compound	symmetry	system	method	result
In2Ga3AlN6	Cm	+3% biaxial strain in the (001) plane, other dimensions held	PBEsol	nearest-neighbor distance averaged over all atoms 1.994 angstrom; shortest Ga–neighbor distance in the first coordination shell 1.953 angstrom; maximum distance from Ga to its first-shell neighbors 2.068 angstrom
BaCaHf2O6	Fm-3m, cubic	on the lattice of BaCaTi2O6	r2SCAN	nearest-neighbor distance averaged over all atoms 2.127 angstrom; ⟨dNN⟩ (Hf site, 6-fold coordination) 1.964 angstrom
BaSrHf2O6	P4/mmm, tetragonal	+2% biaxial strain in the (100) plane, other dimensions held	PBEsol	nearest-neighbor distance averaged over all atoms 2.252 angstrom; shortest Ba–neighbor distance in the first coordination shell 2.946 angstrom; maximum distance from Ba to its first-shell neighbors 3.010 angstrom
NaCuGaS3	Imm2, orthorhombic	on the lattice of NaCuInS3	PBE	nearest-neighbor distance averaged over all atoms 2.424 angstrom; ⟨dNN⟩ (Ga site, 7-fold coordination) 2.792 angstrom
Pb2TiZrO6	P4/mmm, tetragonal	on the lattice of Pb2HfZrO6	r2SCAN	nearest-neighbor distance averaged over all atoms 2.208 angstrom; ⟨dNN⟩ (Ti site, 6-fold coordination) 2.025 angstrom
Ba2SnTiO6	Amm2	on the lattice of Pb2SnTiO6	PBE	nearest-neighbor distance averaged over all atoms 2.129 angstrom; ⟨dNN⟩ (Ba site, 5-fold coordination) 2.856 angstrom
Y2ScInN4	R3m, rhombohedral	-3.6% biaxial strain in the (0001) plane, other dimensions held	PBE	nearest-neighbor distance averaged over all atoms 2.304 angstrom; shortest Y–neighbor distance in the first coordination shell 2.340 angstrom; maximum distance from Y to its first-shell neighbors 2.378 angstrom
Ta2V2CN3	C2/m, monoclinic	on the lattice of Ta2Nb2CN3	PBEsol	nearest-neighbor distance averaged over all atoms 2.159 angstrom; ⟨dNN⟩ (V site, 6-fold coordination) 2.187 angstrom
BaSe (barium selenide)	Fm-3m, cubic	on the lattice of BaS	r2SCAN	nearest-neighbor distance averaged over all atoms 3.226 angstrom; ⟨dNN⟩ (Se site, 6-fold coordination) 3.226 angstrom
InSbSe3	R3m, rhombohedral	on the lattice of BiSbSe3	PBEsol	nearest-neighbor distance averaged over all atoms 2.782 angstrom; ⟨dNN⟩ (In site, 3-fold coordination) 2.721 angstrom
Na2Mg2CSe	Pmm2, orthorhombic	on the lattice of Na2Mg2CTe	PBEsol	nearest-neighbor distance averaged over all atoms 2.521 angstrom; ⟨dNN⟩ (Se site, 3-fold coordination) 2.727 angstrom
CuAu-ordered Ga2AsSb	-	+2.4% biaxial strain in the (001) plane, other dimensions held	r2SCAN	nearest-neighbor distance averaged over all atoms 2.571 angstrom; shortest Ga–neighbor distance in the first coordination shell 2.543 angstrom; maximum distance from Ga to its first-shell neighbors 2.655 angstrom
CeAg2Ge2	I4/mmm, tetragonal	on the lattice of CeNi2Ge2	PBEsol	nearest-neighbor distance averaged over all atoms 2.472 angstrom; ⟨dNN⟩ (Ag site, 4-fold coordination) 2.424 angstrom
Ti3MoS8	P-6m2	on the lattice of W3MoS8	PBE+D3(BJ)	nearest-neighbor distance averaged over all atoms 2.391 angstrom; ⟨dNN⟩ (Ti site, 6-fold coordination) 2.388 angstrom
HfWC2	Pmm2, orthorhombic	on the lattice of TaWC2	r2SCAN	nearest-neighbor distance averaged over all atoms 2.188 angstrom; ⟨dNN⟩ (Hf site, 6-fold coordination) 2.292 angstrom
GeSb2Se2Te2	-	atomically thin sheet, +2.25% uniaxial strain along a shortest lattice vector	PBEsol	nearest-neighbor distance averaged over all atoms 2.828 angstrom; thickness excluding van der Waals radii 10.65 angstrom; shortest Se–neighbor distance in the first coordination shell 2.611 angstrom; maximum distance from Se to its first-shell neighbors 2.800 angstrom; lateral strain ε_lat (in-plane) -0.647 %
Ge2N2O	Cmc2_1, orthorhombic	+2.4% uniaxial strain along [001], other dimensions held	PBE	nearest-neighbor distance averaged over all atoms 1.812 angstrom; shortest Ge–neighbor distance in the first coordination shell 1.782 angstrom; maximum distance from Ge to its first-shell neighbors 1.858 angstrom
WMoSe4	-	sheet, +3% biaxial strain in its plane	r2SCAN	nearest-neighbor distance averaged over all atoms 2.553 angstrom; thickness excluding van der Waals radii 3.255 angstrom; shortest Se–neighbor distance in the first coordination shell 2.548 angstrom; maximum distance from Se to its first-shell neighbors 2.565 angstrom
Fe7Pt	Cmmm, orthorhombic	on the lattice of Fe7Co	PBE	nearest-neighbor distance averaged over all atoms 2.409 angstrom; ⟨dNN⟩ (Pt site, 8-fold coordination) 2.536 angstrom
SnSi3	R3m	on the lattice of GeSi3	PBEsol	nearest-neighbor distance averaged over all atoms 2.320 angstrom; ⟨dNN⟩ (Sn site, 4-fold coordination) 2.450 angstrom
Ga4PN3	P-43m, cubic	+2% biaxial strain in the (111) plane, other dimensions held	PBEsol	nearest-neighbor distance averaged over all atoms 2.049 angstrom; shortest Ga–neighbor distance in the first coordination shell 2.020 angstrom; maximum distance from Ga to its first-shell neighbors 2.244 angstrom
Mn3CoNi8	P4/mmm	+1.12% shear strain between [001] and [100]	LDA	nearest-neighbor distance averaged over all atoms 2.425 angstrom; shortest Mn–neighbor distance in the first coordination shell 2.421 angstrom; maximum distance from Mn to its first-shell neighbors 2.464 angstrom
CoCl2	-	sheet, +3.6% biaxial strain in its plane	PBE	nearest-neighbor distance averaged over all atoms 2.474 angstrom; thickness excluding van der Waals radii 2.539 angstrom; shortest Co–neighbor distance in the first coordination shell 2.474 angstrom; maximum distance from Co to its first-shell neighbors 2.474 angstrom
Fe3Co2Ni7	P-4m2, tetragonal	+2.4% biaxial strain in the (001) plane, other dimensions held	PBEsol	nearest-neighbor distance averaged over all atoms 2.479 angstrom; shortest Co–neighbor distance in the first coordination shell 2.474 angstrom; maximum distance from Co to its first-shell neighbors 2.535 angstrom